{"formula": "HfNiP", "sg": "Pnma", "xc": "r2SCAN", "cell volume per atom [A^3/atom]": 14}